Calculated properties

Si₃H₈_ad → SiH₃SiH₂_ad + SiH₃_ad on Cl-precovered Mo₃Si(110) (Si-term., 8.9 Cl_ad/nm²), 1.35 nm² cell; rev-vdW-DF2 (remark: this method missed its lab check on clean surfaces' barriers; the layer rearranges into a higher form than its reference, and a lower one may exist; DFT didn't follow the whole path); Ea from the adsorbed reactant 2.20 eV; Ea of the reverse step, with the products adsorbed apart as the reference 0.72 eV; apparent activation barrier, referenced to the gas-phase reactant 1.82 eV
HfO2 in Pca21, F on O's site next to interstitial H, charge -2, at a 3-fold site of O, C1 symmetry, local vibrational mode: the 3rd highest of 3; RPBE at r2SCAN's lattice; harmonic frequency calculated in the 96-atom host supercell with one k-point 859 1/cm
the gas-phase protolysis SiF3NH2 + NH3 → SiF2(NH2)2 + HF; ωB97X-D3(BJ); entropy change of the reaction at 298 K and 1 bar -14.0 J/(mol K); zero-point energy difference (products minus reactants) -2.5 kJ/mol
amorphous In-Ga oxide (In:Ga = 1:5), Ga atom (bonded to 4 O; 2.38 Å from the defect) at an O vacancy (charge +2; the missing O was bonded to 3 Ga; nearest metals Ga at 1.8 Å, Ga at 2.3 Å, Ga at 2.4 Å, Ga at 2.5 Å and In at 3.5 Å); r2SCAN (remark: not checked against measurements; a learned potential made the glass; without the cell's charged background, about 0.2 eV higher per unit of positive charge; with the core hole its sign may differ); Ga 1s binding energy shift without final-state effects, relative to the Ga average in the defect-free film 0.04 eV; initial-state Ga 1s core-level shift (CLS) from the same atom's binding energy in the pristine structure 0.27 eV